Computed values

TiSeTe (R3m, #160), sheet, 1 monolayer by PBE+D3(BJ) => cleaving energy 0.5 J/m2
ZrNBr (Pmmn), sheet, 2 layers by r²SCAN+D3(BJ) => cleaving energy 0.2 J/m2
MgCdCl4 (P2/c, #13), sheet, 1 monolayer by PBE+D3(BJ) => cleaving energy 0.2 J/m2
In6Te2Se3S (Cm, #8), sheet, 1 monolayer by PET-OMAD-S+D3(BJ) (machine-learned potential) => cleaving energy 0.5 J/m2
SnPtS2Se2 (Pm), sheet, 3 layers by r2SCAN (remark: doubtful: it includes the strain energy of another functional's geometry) => cleaving energy 0.0 J/m2
ZrSnSe4 (P2/m), sheet, 1 layer by PBE+D3(BJ) => cleaving energy 0.4 J/m2
CuAlI4 (C2/m, #12), sheet, 3-layer-thick film by PBE+D3(BJ) => cleaving energy 0.3 J/m2
Fe2PCl (P4mm, #99), sheet, 1 monolayer by rev-vdW-DF2 => cleaving energy 0.4 J/m2
Bi4SeS5 (Pm, #6), sheet, 2-layer-thick film by PBE+D3(BJ) => cleaving energy 0.4 J/m2
gamma-indium monoselenide, sheet, 2-layer-thick film by MACE-MPA-0+D3(BJ) (machine-learned potential) => cleaving energy 0.3 J/m2
Sb4Se3Te3 (Pmn21, #31), sheet, 1 monolayer by PET-MAD-S 1.6+D3(BJ) (machine-learned potential) => cleaving energy 0.5 J/m2
rhombohedral molybdenum disulfide, sheet, 2-layer-thick film by LDA => cleaving energy 0.4 J/m2